DFT-r2SCAN predicts that Li2Si6O13 (P-1) has an electronic permittivity of 2.22. DFT-r2SCAN gives Nd2Ti3O9 (Pnma) an electronic permittivity of 5.67, a lowest optical vibration of -168 cm⁻¹, a highest vibration at Γ, with the longitudinal shift of 867 cm⁻¹, a largest principal Born charge of Ti of 8.22 e and a largest principal refractive index of 2.43. DFT-r2SCAN predicts that Bi2O2(C4O4) (C2/m) has an electronic permittivity of 4.36. DFT-r2SCAN predicts that Tl2BeSiTe4 (I-42m) has an electronic permittivity of 10.97. DFT-r2SCAN predicts that AgScS2 (P63mc) has an electronic permittivity of 8.51. DFT-r2SCAN gives Nb2B2O7(C2O4) (Cm) an electronic permittivity of 2.69. DFT-r2SCAN gives Na2Pb2O3 (I213) an electronic permittivity of 5.78, a lowest optical vibration of 51 cm⁻¹, a highest vibration at Γ, with the longitudinal shift of 621 cm⁻¹ and a frequency of Na in step with its own copies of 152 cm⁻¹. DFT-r2SCAN gives K2LaYO4 (C2/m) an electronic permittivity of 3.41, a lowest optical vibration at Γ of 98 cm⁻¹, a highest vibration at Γ, with the longitudinal shift of 519 cm⁻¹, a lowest polar vibration of 190 cm⁻¹ and a static birefringence of 1.39. DFT-r2SCAN predicts that SrB2C2 (I4/mcm) has an electronic permittivity of 11.70. DFT-r2SCAN gives Rb3TlCl4 (P4/mmm) an electronic permittivity of 3.08. DFT-r2SCAN predicts that RbTaB2O6 (Pmn21) has an electronic permittivity of 3.09, a lowest optical vibration of -9 cm⁻¹, a highest vibration at Γ, with the longitudinal shift of 1539 cm⁻¹, a largest principal refractive index of 1.77 and a largest principal Born charge of Ta of 8.28 e. DFT-r2SCAN gives K2NaAlF6 (Fm-3m) an electronic permittivity of 1.95, a lowest optical vibration of 64 cm⁻¹, a highest vibration at Γ, with the longitudinal shift of 666 cm⁻¹ and a polar coupling factor 1/ε∞ − 1/ε0 of 0.350.